Calculated properties

Calculations on Cs4PdPtTe4 (C2/m, #12) with TM yield an average volume per atom of 37.4 Å³/atom.
With DFT-LDA, we obtain for a neutral Cu vacancy in BaCu2GeS4 (P3121) (24-atom cell) (remark: doubtful) a total spin magnetic moment of the cell of 0.477 μB and a highest spin moment of any atom of 0.069 μB.
With r2SCAN meta-GGA, we obtain for zinc-site vanadium in ordered Cd0.5Zn0.5Te (P3m1, #156) (site fraction 1/9) a lattice parameter a of 4.478 Å, a length of lattice vector c of 7.372 Å, a ⟨dNN⟩ (dopant site, 4-fold coordination) of 2.747 Å and an atomic volume change ΔΩ/Ω0 of 0.493 %.
Calculations on a 2D sheet of TaMoSe4 (Pm, #6) (1L) with HSE06+D3(BJ) (remark: doubtful: it includes the strain energy of another functional's geometry) yield an enthalpy of formation of -0.64 eV per atom.
With EAM (force field), we obtain for CoPd8 (I4/mmm, #139) a B0 of 201 GPa.
With DFT (PBEsol), we obtain for V_Al⁰ (site 4 of 4) in GaAl4B3N8 (Cm, #8) (simulation box of 32 atoms) (remark: doubtful: the moment doesn't fit the electron count, so bands are partly filled on this k-mesh) a total spin magnetic moment of the cell of 1.125 μB and a highest spin moment of any atom of 0.506 μB.
With r2SCAN meta-GGA, we obtain for FeSi4P4 (P1, #1) an average volume per atom of 15.9 Å³/atom.
With r²SCAN+rVV10, we obtain for the (11-20) surface of KMnVF6 (P312) (8.2 Å film) (remark: doubtful: it includes the strain energy of another functional's geometry) a γ_surf of 0.55 J/m^2.
With DFT (PBEsol), we obtain for ordered KInAs0.25P0.75 (P1, #1) (remark: doubtful: it relaxed to a cell whose proportions differ from the given one's by over 8%) an effective mass of electrons of 0.20 m₀.
Calculations on Ge_Si (next to 2 Ag and 1 Si) in Y3Ag2Si4 (C2/m, #12) (site fraction 1/12) with DFT-LDA yield a density of states within about 0.4 eV of the Fermi energy of 0.382 states/eV per atom.
With HSEsol, we obtain for Ba4RhO6 (I4/mmm, #139) (remark: doubtful: the run may have ended in a false, metastable or unconverged electronic or spin state) a density of states within about 0.4 eV of the Fermi energy of 0.283 states/eV per atom.
With r2SCAN meta-GGA, we obtain for a (001)-oriented slab of calcium hexafluorotitanate (thickness t ≈ 8 Å) an electron affinity of 4.67 eV.
With DFT-LDA, we obtain for a 2D sheet of ordered W0.25Mo0.75SeTe (Cm, #8) (2-layer) (remark: doubtful) an electron affinity of 4.86 eV.
With MACE-MPA-0 (machine-learned potential), we obtain for BaSr2Al2SnO9 (P-3m1, #164) a Debye temperature ΘD from the average sound velocity of 512.0 K.
Calculations on N substituting for O (next to 1 Hf and 2 Sn) in HfSn2GeO8 (P-4m2) (1 in 16) with DFT (PBEsol) yield a total spin magnetic moment of the cell of 0.998 μB and a highest spin moment of any atom of 0.552 μB.
Calculations on Mg2La3Pt2AuIn (Amm2, #38) with HISS yield a calculated band-gap energy of 0.00 eV.
With evGW@r²SCAN, we obtain for ordered AlP0.25As0.5Sb0.25 (I-4, #82) a calculated band-gap energy of 1.82 eV.
With r2SCAN meta-GGA, we obtain for V_Te⁰ (site 3 of 9) in a sheet of Sc2Bi2Sb2Te9 (30-atom supercell, referenced to the pure elements) a formation enthalpy of 2.04 eV.
With SevenNet-0 (machine-learned potential), we obtain for the ordered Hg0.4Zn0.6S0.4Te0.6 (100) surface (Imm2, #44) (t_film = 8.4 Å) a γ_surf of 0.12 J/m^2.
Calculations on Mn_Co (site 3 of 5) in RuCo5Ni4 (Pm, #6) (Mn doping level: 10%) with r2SCAN meta-GGA yield a density of states within about 0.4 eV of the Fermi energy of 0.768 states/eV per atom, a DOS spin polarization near EF of -46.06 %, a total spin magnetic moment of the cell of 27.61 μB and a highest spin moment of any atom of 3.453 μB.
Calculations on the V4ZnC2S (11-20) surface (P-6m2, #187) (t_film = 7.5 Å) with N12 yield a calculated band-gap energy of 0.00 eV.
With DFT (PBEsol), we obtain for ordered ScAs0.5Sb0.5 (C2/m, #12) a density of states within about 0.4 eV of the Fermi energy of 0.226 states/eV per atom.
Calculations on the Pt7Cu4 (010) surface (P-1, #2) (t_film = 4.6 Å) with r2SCAN meta-GGA yield a WF of 5.37 eV.
With DD-r²SCANH, we obtain for a neutral Sn vacancy in Na2MnSnSe4 (I-4) (32-atom cell) a calculated largest gap near EF of 1.175 eV, a total spin magnetic moment of the cell of 0.000 μB and a highest spin moment of any atom of 4.108 μB.